{"compound": "AlB2Sb3", "space_group": "P-3m1", "method": "PBE+D3(BJ)", "ρ_calc [g/cm^3]": 5.598, "mean nearest-neighbour (NN) spacing [Å]": 2.180, "cell length a [Å]": 3.627, "c [Å]": 21.55, "Sb-site bond length averaged over the 3 nearest neighbours [Å]": 2.431}
{"compound": "ScCr6AlGe5", "space_group": "P-6m2", "method": "DFT-PBE", "total magnetic moment per atom [Bohr magnetons per atom]": 0.0}
{"compound": "SrCaS2", "space_group": "R-3m", "method": "SCAN", "formation energy per atom [eV/atom]": -2.5}
{"compound": "Sr2ZrHfO6", "space_group": "Pmm2", "method": "rSCAN", "theoretical direct band gap [eV]": 4.431}
{"compound": "ThRu3Si2", "space_group": "P6/mmm", "system": "+1% biaxial strain in the (11-20) plane", "method": "PET-OMat-S (machine-learned potential)", "E_strained − E_unstrained [meV/atom]": 3.937, "mean biaxial stress (tension positive) [GPa]": 3.569}
{"compound": "orthorhombic InS", "space_group": "Pnnm", "system": "-1.5% biaxial strain in the (001) plane", "method": "PET-MAD-S 1.6 (machine-learned potential)", "remark": "doubtful: it relaxed to a cell whose proportions differ from the given one's by over 8%", "E_strained − E_unstrained [meV/atom]": 3.375, "mean biaxial stress (tension positive) [GPa]": -1.501}
{"compound": "stannite-type Cu2HgGeS4", "system": "+2% biaxial strain in the (001) plane", "method": "DFT-r2SCAN", "cell length a [Å]": 5.619, "c [Å]": 10.21, "ρ_calc [g/cm^3]": 5.444, "mean nearest-neighbour (NN) spacing [Å]": 2.314, "minimum first-shell coordination distance d_min of Ge [Å]": 2.258, "maximum distance from Ge to its first-shell neighbors [Å]": 2.258, "observed": "unstrained Cu2HgGeS4 (stannite, I-42m): a = 5.49, c = 10.55 Å (300 K); unstrained Cu2HgGeS4 (tetragonal, low-temperature modification, I-42m): density 5.5339 g/cm³ (X-ray density)"}
{"compound": "Sr3SnO4", "system": "nanosheet", "method": "DFT-PBE", "remark": "doubtful", "E_vac − E_VBM [eV]": 3.0}
{"compound": "rock-salt InAs", "method": "DFT-PBE", "elastic tensor component C44 [GPa]": 15.31, "ν_H": 0.321, "aggregate compressional wave velocity V_P [km/s]": 3.792, "aggregate shear-wave velocity V_S [km/s]": 1.949, "elastic Debye temperature θ_D [K]": 226.1, "observed": "InAs (F-43m): Poisson's ratio 0.28 (polycrystal), longitudinal speed of sound 4.2 km/s, transverse speed of sound 2.35 km/s, Debye temperature 249 K (bulk value)"}
{"compound": "CuAu-ordered Ga2AsSb", "method": "DFT-r2SCAN", "ρ_calc [g/cm^3]": 5.425, "mean nearest-neighbour (NN) spacing [Å]": 2.529, "cell length a [Å]": 4.175, "c [Å]": 5.903, "Ga-site bond length averaged over the 4 nearest neighbours [Å]": 2.558}
{"compound": "ScVAlC", "space_group": "P-6m2", "system": "-2% uniaxial strain along [11-20]", "method": "PET-OMat-S (machine-learned potential)", "E_strained − E_unstrained [meV/atom]": 3.268, "uniaxial stress σ (positive in tension) [GPa]": -3.623}
{"compound": "Ni2SeS", "space_group": "P-6m2", "system": "+2% uniaxial strain along [1-100]", "method": "DFT-PBE", "cell length a [Å]": 3.612, "c [Å]": 5.222, "ρ_calc [g/cm^3]": 6.534, "mean nearest-neighbour (NN) spacing [Å]": 2.414, "minimum first-shell coordination distance d_min of S [Å]": 2.397, "maximum distance from S to its first-shell neighbors [Å]": 2.465}